Q: What does r2SCAN+D3(BJ) give for Sb$_4$S$_5$ (space group P2$_1$) (at p = 2 GPa)?
A: The distance from antimony to the furthest atom in its first coordination sphere is 2.507 Å and the volume change is -10.99 %.

Q: What does r2SCAN+D3(BJ) give for Bi$_3$SbS$_4$Br$_4$ (space group P1) (biaxial ε$_∥$ = +1.2%, (100) plane)?
A: The distance from antimony to the furthest atom in its first coordination sphere is 2.551 Å and the relative change in the (100) interplanar spacing is -1.126 %.

Q: What does r²SCAN give for Ga2AsSb (space group Cm) (-1.5% uniaxial strain along [100])?
A: The distance from antimony to the furthest atom in its first coordination sphere is 2.647 Å and the mean lateral strain ε$_{lat}$ is 0.291 %.

Q: What does GGA-PBEsol give for Al$_4$P$_3$Sb (space group Amm2) (ε_[100] = +1%, uniaxial)?
A: The distance from antimony to the furthest atom in its first coordination sphere is 2.580 Å and the mean lateral strain ε$_{lat}$ is -0.261 %.

Q: What does r²SCAN give for Al$_3$As$_2$Sb (space group Imm2) (biaxial ε$_∥$ = +3%, (010) plane)?
A: The distance from antimony to the furthest atom in its first coordination sphere is 2.680 Å and the relative change in the (010) interplanar spacing is -1.506 %.

Q: What does r²SCAN give for BiSbO$_3$ (space group Pna2$_1$) (ε_[100] = -1.5%, uniaxial)?
A: The distance from antimony to the furthest atom in its first coordination sphere is 2.017 Å and the mean lateral strain ε$_{lat}$ is 0.463 %.

Task: estimate the r²SCAN result for In$_4$AsSb$_3$ (space group Pmm2) (biaxial ε$_∥$ = +1%, (001) plane).
Answer: distance from antimony to the furthest atom in its first coordination sphere 2.865 Å and relative change in the (001) interplanar spacing -1.165 %

Q: What does r²SCAN give for TaNb$_2$Sb$_3$ (space group Imm2) (at p = 3 GPa)?
A: The distance from antimony to the furthest atom in its first coordination sphere is 2.793 Å and the volume change is -2.090 %.

Task: estimate the r²SCAN result for Al$_2$AsSb (space group Pmn2$_1$) (at p = 3 GPa).
Answer: distance from antimony to the furthest atom in its first coordination sphere 2.626 Å and volume change -4.185 %

Q: What does r²SCAN give for In$_6$P$_4$SbAs (space group Cm) (biaxial ε$_∥$ = -1.5%, (010) plane)?
A: The distance from antimony to the furthest atom in its first coordination sphere is 2.751 Å and the relative change in the (010) interplanar spacing is 1.079 %.

Q: What does HSE give for Sr$_2$MgSb$_2$ (space group Cmc2$_1$) (ε_[001] = -0.8%, uniaxial)?
A: The distance from antimony to the furthest atom in its first coordination sphere is 3.466 Å and the mean lateral strain ε$_{lat}$ is 0.201 %.

Q: What does r2SCAN+D3(BJ) give for Bi$_3$SbS$_3$Te$_3$ (space group Pm) (ε_[010] = -2.4%, uniaxial)?
A: The distance from antimony to the furthest atom in its first coordination sphere is 2.971 Å and the mean lateral strain ε$_{lat}$ is 0.761 %.